Formula	System	Theory	Remark	Result
amorphous SiO2 with 4.1 OH per 100 Å² of surface	reaction O-H* + RuO4 → O-RuO3(OH)* at a full inhibitor layer of methanesulfonic acid (bound by MeSO3H + OH* → CH3SO3* + H2O; 3.4 per nm²), less one molecule per cell,, at a gas pressure of 10 Pa, in a 1.45 nm² simulation cell	transition-state theory on rev-vdW-DF2//r2SCAN+rVV10	not checked against measurements; one patch of a glass that a learned potential made; the slab has a lower form; with estimated vibrations	log10(k/s⁻¹) from the adsorbed state at 250 °C -1.2
amorphous Al2O3 with 7.2 OH per 100 Å² of surface	reaction O-H* + WF6 → O-WF5* + HF at a full inhibitor layer of aniline (bound by aniline + OH* → C6H6N* + H2O; 4.5 per nm²), at a gas pressure of 10 Pa, in a 1.11 nm² simulation cell	transition-state theory on HSE06-D3(BJ)//r2SCAN+rVV10	not checked against measurements; a higher saddle may lie on the way; an unconfirmed saddle; one patch of a glass that a learned potential made; the slab has a lower form; with estimated vibrations	log10(k/s⁻¹) from the adsorbed state at 400 °C -9.0
bare Ru(0001) surface	reaction Ru(tmm)(CO)3 → C7H5O3Ru* + H* (by C-H scission; Ru(tmm)(CO)3 = tricarbonyl(trimethylenemethane)ruthenium) at a full inhibitor layer of acetic acid (bound by AcOH → C2H3O2* + ½ H2; 7.6 per nm²), at a gas pressure of 10 Pa, in a 1.57 nm² simulation cell	transition-state theory on rev-vdW-DF2//r2SCAN+rVV10	not checked against measurements; from a constrained structure, not a true saddle; the inhibitors move aside, over an unknown barrier; with estimated vibrations	log10(k/s⁻¹) from the adsorbed state at 250 °C -40.6
amorphous HfO2 with 6.7 OH per 100 Å² of surface	reaction O-H* + HfCl4 → O-HfCl3* + HCl at a full inhibitor layer of pyrrole (bound by pyrrole + OH* → C4H4N* + H2O; 3.3 per nm²), at a gas pressure of 10 Pa, in a 1.19 nm² simulation cell	transition-state theory on optB88-vdW//r2SCAN+rVV10	not checked against measurements; from a constrained structure, not a true saddle; one patch of a glass that a learned potential made; the true top may be higher; with estimated vibrations	log10(k/s⁻¹) from the adsorbed state at 250 °C 2.3
bare W(110) surface	reaction OctSH → C8H17S* + H* (OctSH = 1-octanethiol), at a gas pressure of 10 Pa, in a 1.48 nm² simulation cell	transition-state theory on rev-vdW-DF2//r2SCAN+rVV10	this method missed its lab check on sticking probabilities; crowded by its periodic images; with estimated vibrations	log10(k/s⁻¹) from the adsorbed state at 250 °C 9.6
amorphous Si3N4 with 4.3 NH2 and 4.3 NH per nm²	reaction [C5H7O2]* + WF6 → F* + [C5H7O2]WF5 at a full inhibitor layer of acetylacetone (enol) (bound by Hacac + NH2* → C5H7O2* + NH3; 3.4 per nm²), less one molecule per cell,, 1.16 nm² cell, gas at 10 Pa	transition-state theory on optB88-vdW//r2SCAN+rVV10	not checked against measurements; from a constrained structure, not a true saddle; its edge-sharing tetrahedra may be unusually reactive; one patch of a glass that a learned potential made; the slab has a lower form; with estimated vibrations	log10(k/s⁻¹) from the adsorbed state at 400 °C -6.6
TiN (100), bare	reaction [C4H7O]* + HfCl4 → Cl* + [C4H7O]HfCl3* at a full inhibitor layer of butanal (bound by butanal → C4H7O* + ½ H2; 5.6 per nm²), less one molecule per cell,, at a gas pressure of 10 Pa, in a 1.78 nm² simulation cell	transition-state theory on rev-vdW-DF2//r2SCAN+rVV10	not checked against measurements; from a constrained structure, not a true saddle; the rate leaves out the wait in a deeper state, so may be far too fast; the top may be a constrained point on the way into the layer; with estimated vibrations	log10(k/s⁻¹) from the adsorbed state at 250 °C 9.8